Computed values

| crystal | space group | case | functional | remark | result |
|---|---|---|---|---|---|
| Ag2Cu2In | R-3m, No. 166 | (10-11) face, 7.5 Å film | DFT-HSE06 | - | calculated E_gap 0.00 eV |
| Ca2Cu2Ga | C2/c, No. 15 | (100) face, 13.7 Å film | DFT-r2SCAN | - | surface energy per unit area 0.76 J/m^2 |
| CaFeO2Cl | C2/m, No. 12 | (100) face, 14.1 Å film | HSE03 | not the ground state | largest single-site spin moment (m_max) 4.049 μ_B |
| Pt9Zn2Sn | P4/mmm, No. 123 | - | rev-vdW-DF2 | - | density of states within about 0.4 eV of the Fermi energy 0.718 states/eV per atom |
| Ir4NiCuGa2 | P4/mmm, No. 123 | neutral Cu monovacancy, 32-atom cell | DFT-r2SCAN | - | density of states within about 0.4 eV of the Fermi energy 0.639 states/eV per atom; spin polarisation near the Fermi level -11.76 %; total magnetization of the cell 8.509 μ_B; largest single-site spin moment (m_max) 1.133 μ_B |
| Sn2SSe3 | R-3m | sheet, 1 layer | HSE06+D3 | - | calculated min. direct gap 1.628 eV |
| SnGe3Si10 | R3m, No. 160 | - | SOGGA | - | density of states within about 0.4 eV of the Fermi energy 0.104 states/eV per atom |
| ZrTi2V3C6 | C2/m, No. 12 | Mn incorporated on the Ti sublattice, 1 in 4 | r²SCAN+rVV10 | - | density of states within about 0.4 eV of the Fermi energy 0.405 states/eV per atom; spin polarisation near the Fermi level -6.56 %; total magnetization of the cell 0.680 μ_B; largest single-site spin moment (m_max) 2.515 μ_B |
| BeZnSe2 | Pmc21, No. 26 | (010) face, 13.2 Å film | DFT-PBEsol | - | ionization energy 5.65 eV |
| TiGe | Cmcm, No. 63 | (001) face, 5.5 Å film | DFT-PBEsol | - | density of states within about 0.2 eV of the Fermi energy 0.683 states/eV per atom |
| MnHgC4N4Se4 | P1, No. 1 | S incorporated on the Se sublattice, 1 in 8 | LC-ωPBE | - | calculated max. energy gap near E_F 8.095 eV; calculated ε(lowest unoccupied) − ε(highest occupied) 8.095 eV; total magnetization of the cell 10 μ_B; largest single-site spin moment (m_max) 4.207 μ_B |
| full-Heusler Ni2MnSn | - | (110) face, 8.4 Å film | DFT-r2SCAN | - | magnetic moment per atom 1.16 Bohr magnetons per atom |
| Na2PtS2 | Immm, No. 71 | (010) face, 16.5 Å film | DFT-PBEsol | - | calculated E_gap 0.00 eV |
| In2Al3Sb5 | I-4m2, No. 119 | - | DFT (LDA) | - | average electron effective mass 0.04 m₀ |
| La8PtAu2 | C2/m, No. 12 | (110) face, 10.0 Å film | HSE12s | doubtful: it includes the strain energy of another functional's geometry | surface energy per unit area 0.80 J/m^2 |
| Sc4GeS3 | I4/mmm, No. 139 | - | DFT-HSE06 | - | density of states within about 0.2 eV of the Fermi energy 0.301 states/eV per atom |